DFT results

r2SCAN + Landauer transport gives S at the Σ19 (331)[1-10] symmetric tilt grain boundary in fcc Cu (interstitial, 0.9 solute atoms per nm²) (remark: this method missed its lab check on pure metals' clean boundaries; may not be converged) a specific resistance added to the clean boundary's of 0.093 fΩ m², a specific resistance of 0.347 fΩ m², a mean electron reflection probability of 28.7 % and a Landauer conductance per area of 0.8246 ×10¹⁵ S/m².